According to r2SCAN meta-GGA, HfZr2O6 in P-31m (remark: without LO-TO splitting) has a highest Γ-point phonon frequency of 737 1/cm.
According to MACE-MPA-0 (machine-learned potential), LaIrGa5 in P4/mmm (remark: without LO-TO splitting) has a highest Γ-point phonon frequency of 216 1/cm.